DFT results

[r²SCAN+rVV10] otherwise H-covered Si(001)-2×1, band of the umbrella of SiH3 bonded to Si (one mode per cell) at the reacting site after the step Si2H6(g) → Si2H5* + H* (at the two atoms of one dimer (bare Si and bare Ge)), 2.4 nm² cell (remark: the product may have lower forms): harmonic frequency ω = 865 cm⁻¹, harmonic frequency ω of the deuterated analog (D for H) = 640 cm⁻¹
[rev-vdW-DF2] hydroxylated m-HfO2(-111) with 2.3 terminal and 2.3 bridging OH groups per nm², band of the bend of OH bonded to two Hf (the lower in wavenumber of 2 such; 2 modes per cell) at the reacting site before the step O-H* + Hf(OMe)4 → O-Hf(OMe)3* + MeOH, 1.3 nm² surface cell (remark: such values missed their lab check in r2SCAN+rVV10): intensity-weighted average harmonic wavenumber = 939 cm⁻¹
[r²SCAN+rVV10] SiO2 (amorphous, surface OH: 4.1 nm⁻²), band of the twist of CH2 bonded to C and Si (mixed with the rock of CH3 bonded to C; the higher in wavenumber of 2 such; one mode per cell) at the reacting site after the step O-H* + Si(nPr)Cl3 → O-Si(nPr)Cl2* + HCl, 1.5 nm² surface cell (remark: such values missed their lab check in r2SCAN+rVV10; one small patch, and a learned potential made the glass; the product may have lower forms): harmonic frequency ω = 1229 cm⁻¹, harmonic frequency ω of the deuterated analog (D for H) = 1001 cm⁻¹
[PBEsol at r²SCAN's lattice] GaN, complex formed by interstitial F and Al at the Ga position, charge +1, Cs symmetry, local vibrational mode: the highest of 7: harmonic frequency ω = 764 cm⁻¹
[PBEsol] OH-terminated α-Al2O3(0001) with 15.3 bridging OH nm⁻², band of the O-H stretch of OH bonded to two Al (the higher in wavenumber of 2 such; 2 modes per cell) at the reacting site before the step O-H* + SiH2Cl2 → O-SiH2Cl* + HCl, 1.4 nm² surface cell (remark: such values missed their lab check in r2SCAN+rVV10): intensity-weighted average harmonic wavenumber = 3757 cm⁻¹
[r2SCAN] zinc-blende SiGe (space group F-43m), complex formed by interstitial H and Ga at the Si position, an ordered alloy, charge 0, Cs symmetry, local vibrational mode: the 4th highest of 4 found about its light atoms, mostly of atoms other than the defect's H, in a phonon gap (remark: its lab check passed, but had no case like this): harmonic frequency ω = 287 cm⁻¹
[r²SCAN+rVV10] β-Si3N4(0001) with NH2 and NH coverages of 6.0 and 6.0 nm⁻², gain peak (mostly the N-H stretch of hydrogen-bonded NH bonded to two Si) in the infrared difference spectrum (after less before, reacting groups only, field normal to the surface, 20 cm-1 line width) of the step N-H* + SiH3(NiPr2) → N-SiH3* + HNiPr2, 1.5 nm² surface cell (remark: such values missed their lab check in r2SCAN+rVV10; the product may have lower forms): harmonic frequency ω = 3403 cm⁻¹
[ωB97X-D3(BJ)] gaseous GaF2⁻, singlet, anion of: gallium difluoride: vibrational wavenumber in the harmonic approximation (mode 1 out of 3, lowest first) = 209 cm⁻¹, vibrational wavenumber in the harmonic approximation (mode 2 out of 3, lowest first) = 472 cm⁻¹, vibrational wavenumber in the harmonic approximation (mode 3 out of 3, lowest first) = 495 cm⁻¹
[rev-vdW-DF2] (OH + H)/Ge(100)-(2×1) with one pair on every dimer and all pairs oriented alike along the row, band of the antisymmetric deformation of CH3 bonded to C (mixed with the scissor of CH2 bonded to C and N; 6 modes per cell) at the reacting site after the step O-H* + Hf(NEtMe)4 → O-Hf(NEtMe)3* + HNEtMe, 1.3 nm² surface cell (remark: the product may have lower forms): intensity-weighted average harmonic wavenumber = 1431 cm⁻¹
[PBEsol] hydroxylated β-Ga2O3(010) slab carrying 5.8 bridging and 5.8 terminal OH groups per square nanometer, band of the O-H stretch of OH bonded to Ga (4 modes per cell), 1.4 nm² surface cell (remark: such values missed their lab check in r2SCAN+rVV10): intensity-weighted average harmonic wavenumber = 3634 cm⁻¹
[ωB97X-D3(BJ)] gaseous SbHCl2⁺, doublet, rearranged, cation of: dichlorohydridoantimony: vibrational wavenumber in the harmonic approximation (mode 1 out of 6, lowest first) = 51 cm⁻¹, vibrational wavenumber in the harmonic approximation (mode 2 out of 6, lowest first) = 116 cm⁻¹, vibrational wavenumber in the harmonic approximation (mode 3 out of 6, lowest first) = 211 cm⁻¹, vibrational wavenumber in the harmonic approximation (mode 4 out of 6, lowest first) = 438 cm⁻¹, vibrational wavenumber in the harmonic approximation (mode 5 out of 6, lowest first) = 537 cm⁻¹, vibrational wavenumber in the harmonic approximation (mode 6 out of 6, lowest first) = 2905 cm⁻¹
[r2SCAN] 4H-SiC, complex formed by interstitial H and B at the C position, 4H polytype, charge 0, Cs symmetry, local vibrational mode: the highest of 2, mainly a stretch of B-H: harmonic frequency ω = 2582 cm⁻¹, harmonic LVM frequency ω after D-for-H substitution at the defect = 1902 cm⁻¹, harmonic vibrational frequency with the defect's ¹¹B replaced by ¹⁰B = 2592 cm⁻¹
[ωB97X-D3(BJ)] gaseous SCl2, name: sulfur dichloride: vibrational wavenumber in the harmonic approximation (mode 1 out of 3, lowest first) = 215 cm⁻¹, vibrational wavenumber in the harmonic approximation (mode 2 out of 3, lowest first) = 554 cm⁻¹, vibrational wavenumber in the harmonic approximation (mode 3 out of 3, lowest first) = 557 cm⁻¹
[RPBE] 2H-MoS2 (space group P63/mmc), N on S's site next to Nb on Mo's site, 2H polytype, at the measured lattice, charge 0, Cs symmetry, local vibrational mode: the highest of 4: harmonic frequency ω = 591 cm⁻¹
[ωB97X-D3(BJ)] gaseous POBr2⁻, singlet, anion of: dibromooxophosphorus: vibrational wavenumber in the harmonic approximation (mode 1 out of 6, lowest first) = 92 cm⁻¹, vibrational wavenumber in the harmonic approximation (mode 2 out of 6, lowest first) = 180 cm⁻¹, vibrational wavenumber in the harmonic approximation (mode 3 out of 6, lowest first) = 228 cm⁻¹, vibrational wavenumber in the harmonic approximation (mode 4 out of 6, lowest first) = 331 cm⁻¹, vibrational wavenumber in the harmonic approximation (mode 5 out of 6, lowest first) = 381 cm⁻¹, vibrational wavenumber in the harmonic approximation (mode 6 out of 6, lowest first) = 1248 cm⁻¹